Simulation summary

1. plumbic oxide (PbO₂) (space group Pnnm, #58), (010)-oriented surface, 12.5 Å thick film: DFT-LDA ionization energy 8.09 eV
2. CoFe₃ (100) (space group P4/nmm, #129), 4.2 Å thick film: r2SCAN meta-GGA net magnetization 2.73 μ_B/atom
3. Pt₃Se₄Te₂ (space group R3, #146), substitutional Sb on the Te site (site 2 of 2), 1 of 8 replaced: r2SCAN+D3(BJ) substitution energy -0.09 eV
4. ZnNiBe₆ (112̄0) (space group R3̄m, #166), 9.2 Å thick film: DFT (PBEsol) E_surf 1.87 J/m^2
5. ZrAl₂PbO₆ (space group R3, #146), neutral Zr-on-Al antisite (site 1 of 2), periodic cell with 70 atoms: DFT (PBEsol) net spin magnetisation per cell 1 μB, max. atomic spin moment m_s 0.149 μB
6. Ni₇Co₄Fe (space group P1̄, #2): r2SCAN meta-GGA ΔH_f -0.04 eV atom⁻¹
7. Ti3Ir2NiInAl2 (space group Amm2): DFT (PBEsol) bulk modulus 176 GPa
8. AgSrTeF (space group P4/nmm, #129), substitutional Bi on the Te site, 1 of 8 replaced: RS-DDH calculated occupied-unoccupied gap 0.000 eV, max. atomic spin moment m_s 0.278 μB